compound, symmetry, case, theory, remark, result
monoclinic HfO2, -, "interstitial Cu neighboring O-site S, energetically preferred configuration in each charge state", DD-r²SCAN, not checked against measurements, "relaxation volume (charge state +2, electron reservoir at the VBM) 10.4 Å³; relaxation volume for q = +2, EF at the CBM 12.9 Å³"
amorphous In-Ga-Zn oxide (In:Ga:Zn = 3:2:1), -, "O atom (bonded to 3 In and 1 Zn; 2.58 Å from the defect) at an O vacancy (charge 0; the missing O was bonded to 1 In, 1 Ga and 2 Zn; nearest metals Ga at 1.7 Å, Zn at 2.0 Å, In at 2.4 Å, Zn at 2.5 Å and Ga at 3.2 Å)", DFT (r2SCAN), not checked against measurements; a learned potential made the glass; with the core hole its sign may differ, O 1s XPS binding energy shift (initial-state approximation) referenced to the mean of all O sites in the defect-free film 0.23 eV; initial-state oxygen 1s core-electron binding energy minus that of the same atom without the defect 0.30 eV
AlN(0001) with NH2 on three in four of the top Al atoms and NH3 on the rest, -, "one impact of a neutral 50 eV Ar atom, perpendicular incidence, path missing H (0.5 Å above the top) by 0.88 Å and H (0.3 Å above the top) by 0.77 Å, slab temperature 0 K, depth origin at the host's highest atom, increasing downward", r²SCAN molecular dynamics, "one trajectory, not a mean", lattice kinetic energy of the slab at time 250.6 fs 12.50 eV; lattice kinetic energy of the slab at time 290.9 fs 15.50 eV
vacant oxygen site near the boundary between amorphous Al2O3 and the (-201) face of β-phase Ga2O3, -, "1.4 Å into the amorphous Al2O3 from interface 1, total charge +2, reaction: H in the O vacancy + H on a nearby anion → the vacancy + H2", HSE06 + transition-state theory with a kT/h prefactor, one path at one site in one model; not checked against measurements, "log₁₀ of the forward reaction rate (s⁻¹) including zero-point energy at 125 °C -1.2; log₁₀ of the forward reaction rate (s⁻¹) including zero-point energy at 400 °C 4.8; log10 of the backward rate constant in s⁻¹, including ZPE correction, at 125 °C 6.4; log10 of the backward rate constant in s⁻¹, including ZPE correction, at 400 °C 9.3"
clean InP(110), -, "etch step CH3Cl(g) → CH3 (on 1 P) + Cl (on 1 In) (CH3Cl breaking its C-Cl bond), 1.47 nm² supercell", RPBE//r²SCAN+rVV10, not checked against measurements, "adsorption energy of the reactant in the initial state, negative when bound 0.00 eV; ΔE_rxn (separated reactants → product) -1.09 eV"
intermediate (INT) along the aqueous-phase pathway for Ge–Si bond breaking by the OH⁻ anion in the GeH2(SiH3)-SiH3 cluster model of SiGe, -, "6 further explicit waters, etchant at 1 mol/L, direct path with no adduct; at this point: with the bond broken and a new group on the center", ωB97M-V/SMD//B3LYP-D4, -, IAO charge on the central Ge atom 0.64 e; leaving-silicon IAO charge -0.28 e; Wiberg bond order of the new Ge–O bond 0.71
splitting of surface-bound SiH2I2 into adsorbed SiHI2 and one hydrogen adatom on the silicon-terminated (10-12) face of NbSi2 precovered with 6.5 bromine atoms per square nanometer, -, supercell area of 1.53 nm², r²SCAN+rVV10//rev-vdW-DF2, "the same calculation in rev-vdW-DF2 missed its lab check on clean surfaces' barriers; the surface itself rearranges; the layer rearranges into a higher form than its reference, and a lower one may exist; the barrier may be far too high, as the top wasn't joined to the reactant; no saddle, as the path falls straight to the products", "peak energy of the proposed reaction pathway with respect to the adsorbed reactant 1.42 eV; ΔE from the separately adsorbed products to the top of the proposed path 1.20 eV; maximum energy along the proposed reaction path, relative to the gas-phase reactant 0.93 eV"
RuF on the mixed aluminum/ruthenium-terminated RuAl (110) surface, -, -, rev-vdW-DF2, this method missed its lab check, "ΔEf (vs. Ru(s), HF(g), H2(g)) 0.43 eV"
bare (110) surface of rutile TiO2, -, "surface O atom (bonded to H and 2 Ti; level with the adsorbate-free surface's top heavy atom) beside reacted acetylacetone (enol) (split into C5H7O2 (on Ti) and H (on O)), adsorbed at an areal density of 0.87/nm²", HSE06 ΔSCF on r²SCAN+rVV10 geometries, other products may be lower, "O 1s core-level binding energy (CLBE, from the surface's pre-adsorption vacuum level, aligned to one measured peak) 537.37 eV; XPS chemical shift of O 1s from the substrate component 1.23 eV"
wurtzite OZn, P6_3mc, "Zn-site Ru, charge 0, spin 2, about Cs symmetry, nucleus: Ru with 4 O at 2.08 to 2.21 Å, part of the defect and with the most spin", hybrid DFT (HSE06), "transition-metal guests' couplings missed their lab check; the orbital term is left out, and may be large", A_iso(¹⁰¹Ru) 76.9 MHz; b(¹⁰¹Ru) [A∥ = a + 2b] -9.50 MHz
bare Cu2O(111), -, "ordered monolayer of the carboxylic acid C8H8O2 (R-COOH → RCOO* + H*, R = benzyl, H* on a surface anion), 4.84 molecules per nm², 3 per cell", rev-vdW-DF2, "not checked against measurements; a non-stoichiometric surface may be more stable; not every molecule is bonded to the surface; protons moved, so the layer isn't quite the equation's product; includes a rearrangement of the surface", reaction energy per molecule relative to the uncoated surface and gas-phase molecules (negative = favorable) -1.64 eV; reaction energy per unit area relative to the uncoated surface and gas-phase molecules (negative = favorable) -7.9 eV/nm²
amorphous In-Zn oxide (In:Zn = 1:1), -, "In atom (bonded to 4 O and 1 H; to 5 O without the defect; 1.83 Å from the defect) at an O vacancy holding one H (charge +1; as H on metal; the missing O was bonded to 1 In and 3 Zn; nearest metals In at 1.8 Å, Zn at 2.1 Å, Zn at 2.3 Å, Zn at 3.1 Å and Zn at 3.3 Å)", DFT (r2SCAN), "not checked against measurements; a learned potential made the glass; includes a lasting rearrangement of the glass; without the cell's charged background, about 0.2 eV higher per unit of positive charge; with the core hole its sign may differ", In 1s XPS binding energy shift (initial-state approximation) referenced to the mean of all In sites in the defect-free film 0.57 eV; initial-state indium 1s core-electron binding energy minus that of the same atom without the defect 0.62 eV
hexagonal GaN, -, "N-site P neighboring Ga-site Ca, energetically preferred configuration in each charge state", hybrid DFT (HSE06), a charge isn't stable at this strain; not checked against measurements, "formation enthalpy change of the defect in charge state 0 with -2% equibiaxial strain in the (001) plane 1301 meV; formation energy at -1% strain under [100] uniaxial stress relative to the unstrained crystal, charge state 0, energetically most favourable orientation 214 meV"
zinc-blende GeSi, F-43m, "Rh on Ge's site, ordered model, neutral, 1 unpaired electron, 1e20 defects/cm³, 300 K, relaxation-time approximation", HSE06 (partly with r²SCAN force constants) + T-matrix and Boltzmann transport, "the same calculation in r2SCAN missed its lab check; leaves out scattering by the defect's spin or reorientation; rough, as its electronic state depends on the k-points; the real, disordered material conducts heat much less well", vibrational frequency below which modes carry 50% of the phonon heat flux 3.1 THz; phonon mean-free-path threshold below which 50% of heat conduction occurs 69 nm
hexagonal NV, P-6m2, "vanadium-site Y, chemical-potential range limited by precipitation of the pure elements or by vacancies forming spontaneously, without other compounds as competing phases", optB86b-vdW on r²SCAN geometries, not checked against measurements; a structure wasn't relaxed in its final electronic state, "solution energy of Y under V-rich conditions, relative to bulk Y 3.60 eV; solution energy of Y under N-rich conditions, relative to bulk Y 0.87 eV"
"S/NiSi(010) (coverage 10.6 atoms nm⁻², clean starting surface, Pnma cell with b shortest)", -, 1.13 nm² supercell, r²SCAN+rVV10, "a rebuilt layer, which a real surface needn't reach; from a provisional projection; the starting surface has a lower form", "ICOHP before modification, averaged over the intact back bonds to the Ni and Si neighbors of surface Si that goes on to bind 1 added S -2.53 eV; mean back-bond ICOHP after the modification step for surface silicon bearing 1 added S (intact bonds to nickel and silicon only) -2.28 eV"
the reaction CHC* → CH* + C* on Mo/Si-terminated tetragonal MoSi2(110), -, -, harmonic transition-state theory on RPBE//rev-vdW-DF2, -, "log10(kf/s⁻¹) at 200 °C 0.0; log10(kf/s⁻¹) at 300 °C 2.3; log10(kf/s⁻¹) at 400 °C 3.9; log10 kb (s⁻¹ per site, unit coverages) at 300 °C -4.7"
Al on Si's site near the interface of Si4O5N2 on Si(001), -, "1.5 Å into the amorphous Si4O5N2 from interface 2, at a site bonded to 1 N + 3 O", HISS, one site in one model; shallow levels aren't counted, charge state stable for all Fermi levels in the Si band gap -1 e
Nb2N, P-31m, Rh on Nb's site, DFT (r2SCAN), not checked against measurements, dissolution energy of Rh with elemental bulk Rh and Nb as reference states 2.16 eV
tetragonal Ta, P4_2/mnm, "diffusion of interstitial S, direction of minimum diffusivity, lying in the (001) plane", r²SCAN+rVV10 + harmonic transition-state theory on rescaled r²SCAN geometries and vibrations, not checked against measurements, log10 of the diffusion coefficient in m²/s at 100 °C -21.8; log10 of the diffusion coefficient in m²/s at 400 °C -14.6; log10 of the diffusion coefficient in m²/s at 800 °C -11.4; apparent activation energy of the diffusion coefficient at 400 °C 1.18 eV; base-10 logarithm of the Arrhenius prefactor for diffusion in m²/s at 400 °C -5.8
β-Ga2O3, C2/m, "Ga-site Ca neighboring Ga-site Be, charge -1, spin 1/2, on the Ga site with 4 O at a mean 1.84 Å and the Ga site with 6 O at a mean 2.00 Å, about C1 symmetry, nucleus: Be with 4 O at 1.63 to 1.73 Å, part of the defect, 1.73 Å from the atom with the most spin", hybrid DFT (HSE06), -, p contribution to the site's PAW-sphere spin magnetisation -0.006 electrons
ligand-exchange pathway from IrF6 + GeH4 to IrHF5 + GeH3F in the gas phase, -, -, PW6B95-D3(BJ)//ωB97X-D3(BJ), not checked against measurements; strong spin-orbit coupling is left out, enthalpy of reaction at 298 K -66.0 kJ/mol
wurtzite Ga0.67Sc0.33N(0001) film sandwiched between Al-terminated RhAl(001) electrodes under short-circuit conditions, -, "8 cation planes thick, ordered alloy with zigzag chains of the rarer cation, CsCl-type RhAl strained to fit the film, abrupt single-domain model, at the interface that the polarization points away from", r²SCAN+rVV10, not checked against measurements, "area-normalised count of contacts from film nitrogen to electrode aluminum 10.6 per nm²; minimum d(N–Al) across the interface (film N, electrode Al) 1.88 Å; mean contact distance between the film's nitrogen and the electrode's aluminum atoms 1.93 Å; area-normalised count of contacts from film gallium to electrode aluminum 4.7 per nm²; minimum d(Ga–Al) across the interface (film Ga, electrode Al) 2.87 Å; mean contact distance between the film's gallium and the electrode's aluminum atoms 2.89 Å"
cubic Y2O3, Ia-3, "Al on Y's site, charge +2, spin 1, on the Y site with 6 O at a mean 2.28 Å, about C2 symmetry, nucleus: Y with 6 O at 2.22 to 2.43 Å, 2.24 Å from the atom with the most spin, mean of 2 alike", DD-PBE0 on HSE06 geometries, the isotropic part lacks core polarization, isotropic HFCC of ⁸⁹Y 4.48 MHz; A_dip(⁸⁹Y) (A∥ = A_iso + 2A_dip) 0.08 MHz